Simulation summary

[r²SCAN] BaZn2Al5 [Immm]: root-mean-square Fermi velocity = 8.18 10⁵ m/s, plasma frequency along a = 5.87 eV, plasma frequency along b = 3.22 eV, plasma frequency along c = 4.07 eV
[HSE06+MBD-FI (on r2SCAN's structures, with its gain from restacking)] MgRh2Te4 [C2/m], scheme: MBD-FI, parts: layers: exfoliation energy in HSE06+MBD-FI = 27.5 meV/Å²
[r2SCAN+rVV10] In16SbAs15 [I-43m]: density = 5.61 g/cm³, energy above competing phases = 3 meV/atom, cohesive energy = 3.19 eV/atom
[RPBE] CePdSn [P-62m], (11-21) surface: adsorption energy of O by RPBE = -1.93 eV, adsorption energy of CO by RPBE = -1.02 eV, adsorption energy of O less that of CO by RPBE = -0.908 eV
[r2SCAN+U] Sr2Fe2O5 [Fmmm]: largest atomic moment = 3.87 μB, magnetisation = 0.00 T, lead of parallel spins over the best other order = -185 meV per magnetic atom [experiment: Sr2Fe2O5 (Pnma): ordered moment 4.5 μB (for Fe, 77 K)]
[HSE06] Rb24Pb7MnF48 [P-1]: theoretical band gap = 1.41 eV
[r²SCAN] CsCdP [P4/nmm]: formation energy = -0.47 eV/atom
[r²SCAN] Zr2AlSi2 [P4/mbm], (221) surface: surface energy = 1.45 J/m2
[r²SCAN] GdNi2Al [P6_3/mmc]: volume = 16.8 Å³/atom
[optB86b-vdW] ZnGaAsS [R3m]: volume = 21.5 Å³/atom
[r2SCAN+rVV10] Ba2InSe4 [P2_1/c]: formation energy = -1.67 eV/atom
[G₀W₀@r2SCAN] BeAl2SiN4 [Pc], start: r²SCAN: least direct gap by G0W0 from r2SCAN = 7.31 eV, excess of the least direct gap over the band gap by G0W0 from r2SCAN = 0.02 eV